## tetragonal NbSrO3
PBEsol results
D(E) averaged from about 0.4 eV below to about 0.4 eV above EF: 0.249 states/eV per atom

## B2 TiRu (Pm-3m), Nb substituting for Ru, 25% Nb
optPBE-vdW results
D(E) averaged from about 0.4 eV below to about 0.4 eV above EF: 0.863 states/eV per atom

## rhombohedral Ge2Si7C (R3m, #160), neutral missing Si atom (VSi) (site 5 of 7), 30-atom cell
PBEsol results
D(E) averaged from about 0.4 eV below to about 0.4 eV above EF: 0.259 states/eV per atom

## Mn4Pd5Ag (P4/mmm), Fe substituting for Mn (next to 1 Ag, 5 Mn and 8 Pd), 25% Fe
r²SCAN results
remark: not the ground state
D(E) averaged from about 0.4 eV below to about 0.4 eV above EF: 0.422 states/eV per atom
spin polarization around the Fermi energy: -41.66 %
total spin moment ms of the cell: 17.55 μ_B
maximum atom-resolved spin moment: 4.262 μ_B

## orthorhombic ordered Ta0.8125Nb0.1875 (Amm2, #38)
revTPSS results
D(E) averaged from about 0.4 eV below to about 0.4 eV above EF: 1.312 states/eV per atom

## orthorhombic Pt4ScMgSi2 (Amm2, #38), neutral missing Si atom (VSi) (6-fold site), 24-atom cell
PBEsol results
D(E) averaged from about 0.4 eV below to about 0.4 eV above EF: 0.390 states/eV per atom

## monoclinic LaBa2O3 (C2/m, #12)
AM05 results
D(E) averaged from about 0.4 eV below to about 0.4 eV above EF: 0.267 states/eV per atom

## monoclinic Sn3NbS8 (C2/m, #12)
r²SCAN results
D(E) averaged from about 0.4 eV below to about 0.4 eV above EF: 0.206 states/eV per atom

## trigonal La10Ge3As3 (P31m, #157), neutral missing La atom (VLa) (next to 3 As, 3 Ge and 8 La), 48-atom cell
r2SCAN+SOC results
D(E) averaged from about 0.4 eV below to about 0.4 eV above EF: 0.898 states/eV per atom

## trigonal Ni3PtRu3Ge4 (P3m1, #156), neutral antisite Pt on the Ni sublattice (PtNi) (site 2 of 3), 33-atom cell
PBEsol results
D(E) averaged from about 0.4 eV below to about 0.4 eV above EF: 0.702 states/eV per atom

## orthorhombic Ag2Au (Fddd, #70), Pd substituting for Au (PdAu), 1 in 8
r2SCAN+SOC results
D(E) averaged from about 0.4 eV below to about 0.4 eV above EF: 0.293 states/eV per atom

## tetragonal CuZr2As4 (P-4m2, #115)
LDA results
D(E) averaged from about 0.4 eV below to about 0.4 eV above EF: 0.274 states/eV per atom

## A15 Mo3Ge (Pm-3n, #223), Ti substituting for Mo (TiMo), 1 in 24
r²SCAN results
D(E) averaged from about 0.4 eV below to about 0.4 eV above EF: 0.472 states/eV per atom

## monoclinic Pt2EuSi2 (C2/m, #12), Sb substituting for Si (SbSi), 1 in 12
PBEsol results
D(E) averaged from about 0.4 eV below to about 0.4 eV above EF: 1.490 states/eV per atom
spin polarization around the Fermi energy: 0.66 %
total spin moment ms of the cell: 0.138 μ_B
maximum atom-resolved spin moment: 6.667 μ_B

## orthorhombic Ru12Mo3V (Imm2, #44)
HSE06 results
D(E) averaged from about 0.4 eV below to about 0.4 eV above EF: 0.872 states/eV per atom

## triclinic ordered PtSe1.4Te0.6 (P1, #1), P substituting for Te (PTe) (site 3 of 3), 1 in 6
rev-vdW-DF2 results
D(E) averaged from about 0.4 eV below to about 0.4 eV above EF: 0.273 states/eV per atom